Calculated properties

We ran DFT (PBEsol) on the V_O× defect (next to 1 Mg, 2 Si and 1 Zn) in MgZn₃Si₂O₈ in No. 44 (28-atom cell, μi = μi(pure element)) and found that its energy of formation is 5.71 eV.
We ran DFT (LDA) on tin telluride (SnTe₂) in No. 12 and found that its density of states N(E) averaged over approximately EF ± 0.4 eV is 0.518 states/eV per atom.
When the Pb_Sn defect in thoreaulite (Ta₂SnO₆) (1-in-4 replacement) is calculated with DFT (r2SCAN), the substitution energy is -0.29 eV.
When the Hᵢ× defect in tungsten nitride (WN) in No. 221 (nitrogen-rich, 48 atoms/cell) is calculated with hybrid DFT (HSE06) (remark: doubtful: it includes the strain energy of another functional's geometry), the energy of formation is 0.39 eV.
When the Sn_Ga defect in indium gallium aluminum arsenide (In₂GaAlAs₄) in No. 121 (1-in-5 replacement) is calculated with DFT (r2SCAN), the cell parameter a is 5.920 Å, the lattice constant c is 11.88 Å, the average of the 4 shortest interatomic distances from the doping site is 2.677 Å and the change in average atomic volume is 2.115 %.
When the V_Y× defect (site 1 of 2) in yttrium scandium aluminum nitride (Y₃Sc₂AlN₆) in No. 12 (36-site supercell) is calculated with HISS (remark: doubtful: the moment doesn't fit the electron count, so bands are partly filled on this k-mesh), the calculated maximum bandgap in the neighbourhood of the Fermi energy is 0.910 eV, the calculated energy gap between occupied and unoccupied states is 0.000 eV, the total spin magnetic moment of the cell is 2 μB and the largest on-site spin moment is 0.481 μB.
We ran GW (G0W0 from r²SCAN) on cesium calcium selenide (Cs₂CaSe₂) in No. 72 and found that its calculated band gap is 3.68 eV.
We ran DFT (PBEsol) on a (110) slab of lanthanum yttrium selenide (La₄YSe₅) in No. 139 (8.9 Å thick film) and found that its surface energy is 0.55 J m⁻².